First-principles data

unsupported 8-cation-layer (110) slab cleaved from ferroelectric o-Hf0.5Zr0.5O2 (Pca21), polar c axis, layer-by-layer Hf/Zr ordering, 1 adsorbed HF per face per 37 Å² surface unit cell | r2SCAN+rVV10 (remark: not checked against measurements) | mean bond length of F bound to 1 cation (at the surface): 1.96 Å | mean Bader charge of F bound to 1 cation (at the surface): -0.74 e | mean bond length of O bound to 3 cations (at the surface): 2.10 Å | mean Bader charge of O bound to 3 cations (at the surface): -1.30 e | mean bond length of OH bound to 2 cations (at the surface): 2.20 Å | mean Bader charge of OH bound to 2 cations (at the surface): -0.69 e